crystal	symmetry	case	functional	remark	result
Ti2CoPt2CuAl2	P-4m2	-	DFT (PBEsol)	not the ground state	DOS within ~0.2 eV of E_F 0.550 states/eV per atom; spin polarization P close to the Fermi level -14.53 %; largest local spin magnetic moment μ_spin 1.377 Bohr magnetons
Na₃AlF₆ (sodium hexafluoroaluminate)	I4/mmm, No. 139	pressure: 10 GPa	DFT (PBEsol)	-	calculated minimum direct band gap 5.628 eV
SrFeBi₂O₆	R3, No. 146	parallel spins	DFT (PBEsol)	-	total magnetic moment per atom 0.40 Bohr magnetons per atom
Tl₂GeI₄	I4/mmm, No. 139	-	DFT (PBEsol)	without LO-TO splitting	top zone-centre optical mode 111 cm⁻¹